crystal; case; theory; remark; arithmetic mean of the energies at all O sites, relative to the lowest-energy form found, at charge +1 [eV]; energy standard deviation across all O sites, charge +1 [eV]
interstitial hydrogen in amorphous indium–gallium–tin–zinc oxide, In:Ga:Sn:Zn = 2:1:1:2; 145-atom cell, configuration 2; DFT (r2SCAN); "a learned potential made the glass; not checked against measurements"; 0.86; 0.35